Compound  Method  Remark  Result
amorphous Zn47Si21Sn17W15 oxide  r2SCAN+rVV10  a learned potential made the glass  mean Born effective charge of oxygen -1.89 e; mean Born effective charge of silicon 3.34 e; mean Born effective charge of tin 4.06 e; mean Born effective charge of tungsten 5.10 e; mean Born effective charge of zinc 2.24 e
amorphous 54.3Y2O3-18.1Sc2O3-15.5ZrO2-12.1HfO2 (mol%)  r2SCAN+rVV10  a learned potential made the glass  mean Born effective charge of hafnium 4.68 e; mean Born effective charge of oxygen -2.46 e; mean Born effective charge of scandium 3.60 e; mean Born effective charge of yttrium 3.75 e; mean Born effective charge of zirconium 4.76 e